Calculated properties

Calculations on the reaction cyclo[C(CCH2)CCHCHCH]* → cyclo[CCCHCHCH]* + CH2C* on Si-terminated NiSi2(111) with optB88-vdW//rev-vdW-DF2 (remark: the same calculation in rev-vdW-DF2 missed its lab check) yield a reaction barrier measured from the adsorbed reactant of 1.61 eV.
With rev-vdW-DF2, we obtain for *SiH2Cl → *SiH2 + *Cl on t-MoSi2(112) (tetragonal phase, Si-terminated) (remark: this method missed its lab check; the saddle is mainly another motion than the bond's breaking) a reaction barrier measured from the adsorbed reactant of 0.72 eV.
Calculations on the bond-breaking step MoOCl4* → MoCl4* + O* on chlorine-precovered molybdenum (110), 5.3 Cl nm⁻² (supercell area of 1.12 nm²) with RPBE//rev-vdW-DF2 (remark: the layer rearranges into a higher form than its reference, and a lower one may exist; it may split as it lands; the saddle has no imaginary mode on a rigid slab; the barrier may be too low, as DFT didn't follow the whole path) yield a reaction barrier measured from the adsorbed reactant of 0.51 eV and an E_TS − E(separately adsorbed products) of 1.18 eV.
With rev-vdW-DF2, we obtain for the reaction W(CO)4* → W(CO)3* + CO* on W(110) (remark: this method missed its lab check; the barrier may be far too high, as the path may not begin at the reactant's lowest pose) a reaction barrier measured from the adsorbed reactant of 0.63 eV.